MACE-MPA-0 (machine-learned potential) gives Ba3In2O6 (space group I4/mmm, #139) a bulk modulus of 84 GPa.

AM05 predicts that SnGe3Te4 (space group Cm, #8) (under biaxial strain of -1.5% in the (001) plane) (remark: doubtful: the gap is so narrow that the bands may be inverted) has a hole mass (harmonic mean over directions) of 0.127 m_e.

PBEsol gives Na2TaNbO6 (space group R3) (remark: doubtful: it includes the strain energy of another functional's geometry) an energy of formation of -2.6 eV per atom.

PBEsol gives RuFeIn2 (space group P4/mmm, #123) (P = 6 GPa) (remark: doubtful) a net moment of 0.5 μB per atom.

PBEsol gives HfZr3C4 (space group P4/mmm, #123) (under biaxial strain of -1% in the (001) plane) a calculated band gap of 0.0 eV.

PBEsol gives ScAlO3 (space group R-3c) a density of 4.236 g/cm³, a mean distance to the nearest neighbour of 1.911 Å, a lattice constant a of 5.119 Å, a lattice constant c of 12.43 Å and a mean distance from the Al site to its 6 nearest neighbours of 1.883 Å. Experiment gives ScAlO3 (perovskite, Pnma) a density of 4.28 g/cm³.

PBEsol predicts that As (space group Pm-3m) has a density of states within about 0.2 eV of the Fermi level of 0.407 states/eV per atom and a mean Fermi velocity of 16.54 10⁵ m/s.

PBE predicts that TiMoCN (space group R3m, #160) has a lattice constant a of 3.041 Å, a lattice constant c of 15.11 Å, a density of 6.988 g/cm³ and a mean distance to the nearest neighbour of 2.128 Å.

r²SCAN gives Mg10TlIn (space group C2) (-3.6% biaxial strain in the (001) plane) a density of states within about 0.4 eV of the Fermi level of 0.357 states/eV per atom and a mean in-plane stress, positive in tension of -2.285 GPa.

PET-OMAD-S (machine-learned potential) gives a sheet of BiAsSe2Te (+2% biaxial strain in its plane) an energy relative to the unstrained cell of 4.704 meV/atom and a mean in-plane stress, positive in tension of 1.298 N/m.

MACE-MPA-0 (machine-learned potential) predicts that CoNiSi2 (space group P21) (+2% uniaxial strain along [001]) has an energy relative to the unstrained cell of 2.941 meV/atom and a uniaxial stress, positive in tension of 4.168 GPa.

LDA gives an isolated sheet of Mo2SeTe3 (+3% in-plane biaxial strain) a density of states within about 0.2 eV of the Fermi level of 0.294 states/eV per atom, an energy relative to the unstrained cell of 20.70 meV/atom and a mean in-plane stress, positive in tension of 6.032 N/m.